{"formula": "HfGeS", "sg": "I4/mmm", "xc": "r2SCAN", "size of the Ge NMR quadrupolar coupling C_Q [MHz]": 57.4, "highest-frequency Ge NQR line [MHz]": 9.50, "zz component of the S electric-field-gradient tensor in its principal axis system [×10²¹ V/m²]": -2.17, "quadrupole asymmetry parameter for sulfur": 0.00, "size of the S NMR quadrupolar coupling C_Q [MHz]": 3.65, "highest-frequency S NQR line [MHz]": 1.82}
{"formula": "Rh5Al2As", "sg": "Pbam, #55", "xc": "r2SCAN", "size of the As NMR quadrupolar coupling C_Q [MHz]": 70.0, "highest-frequency As NQR line [MHz]": 35.1}